DFT results

* antipolar orthorhombic Hf0.5Zr0.5O2 (Pbca) with 6.25% of the cations replaced by La and 3.12% of the anions by Cl, stress-free, Hf15Zr15La2O62Cl2 SQS supercell, one configuration: r²SCAN (remark: not checked against measurements) calculated band gap (counting any defect levels) 4.1 eV
* a bilayer of ZrSSe (Se-Zr-S from the bottom) on ZrSe2 in AbC AbC stacking, sites lettered from the bottom, anions in capitals, strained to a common lattice: HSE06 on r2SCAN+rVV10 geometries (remark: not checked against measurements) calculated band gap 1.1 eV
* (Sr, Ta) co-doped monoclinic Hf0.5Zr0.5O2 (P21/c) with 3.12% Sr and 6.25% Ta on the cation sites, stress-free, Zr15Hf14Ta2SrO64 SQS supercell, one configuration: DFT-LDA (remark: not checked against measurements) calculated band gap (counting any defect levels) 3.6 eV
* 2L CdI2 (parallel, AbC AbC), registry given bottom first, anions in caps: DFT-LDA (remark: not checked against measurements) calculated band gap 2.2 eV
* scandium-doped HfO2, antipolar orthorhombic phase (Pbca), 6.25% of cation sites doped, 1.56% of oxygen sites vacant as compensation, coherent with the (111) plane of the polar phase at +3% biaxial strain, in its own most stable orientation, one SQS supercell (Hf30Sc2O63): DFT-LDA (remark: not checked against measurements) calculated band gap (counting any defect levels) 3.5 eV
* Hf0.5Zr0.5O2 in the tetragonal P42/nmc phase with 6.25% yttrium and 3.12% tungsten substitution on the cation sublattice, stress-free, Zr15Hf14Y2WO64 SQS supercell, one configuration: DFT-LDA (remark: not checked against measurements) calculated band gap (counting any defect levels) 2.9 eV
* Ho-doped monoclinic ZrO2 (P21/c) with Ho on 6.25% of cation sites and charge-compensating vacancies on 1.56% of O sites, stress-free, Zr30Ho2O63 SQS supercell, one configuration: HSE (remark: not checked against measurements; 4f levels left out) calculated band gap (counting any defect levels) 5.2 eV
* Pbca-ZrO2 (antipolar orthorhombic polymorph), epitaxially strained to the (011) plane of the polar phase at -3% biaxial strain, in its own lowest-energy orientation: DFT-LDA (remark: not checked against measurements) calculated band gap 3.8 eV